Within transition-state theory on rev-vdW-DF2//r2SCAN+rVV10 (no better than guessing on published processes), the initial uptake of tetrakis(dimethylamido)titanium with no inhibitor on ruthenium native-oxide model, a disordered RuO2 layer on Ru(0001) with an OH density of 3.8 per nm², against amorphous SiO2 with an OH density of 4.1 per nm² (precursor supplied at 10 Pa) (remark: this method missed its lab check on sticking probabilities; first steps on ideal surfaces, not a film's selectivity; one patch of a glass that a learned potential made; the slab has a lower form; this approach missed its lab check on selectivity; uptake on SiO2 may be too high; uptake on oxidised Ru may be too high) is found to have a log10 of the uptake rate ratio, surface-oxidized Ru versus SiO2, 150 °C of 0.0, a log10 of the uptake rate ratio, surface-oxidized Ru versus SiO2, 250 °C of 0.4 and a log10 of the uptake rate ratio, surface-oxidized Ru versus SiO2, 350 °C of 1.8.